First-principles data

A Ga atom (bonded to 4 O; 3.80 Å from the defect) at interstitial H (charge -1; as a hydroxyl; nearest metals Ga at 2.5 Å, In at 2.6 Å, Zn at 2.8 Å, In at 3.0 Å and In at 3.1 Å) in amorphous InGaZnO4 of low density (5.24 g/cm³) was studied in r2SCAN (remark: such values missed their lab check; a learned potential made the glass; metals trap two of the electrons, and in HSE06 such forms are almost never as stable as charge +1), where its quadrupole coupling C_Q of ⁷¹Ga equals 14.2 MHz and its field-gradient asymmetry η equals 0.43.